First-principles data

formula & space group & system & method & energy relative to the unstrained cell [meV/atom] & mean in-plane stress, positive in tension [GPa] \\
\hline
Mg2CdZnO4 & P4/mmm & +2% biaxial strain in the (110) plane & DFT (PBE) & 8.181 & 5.607 \\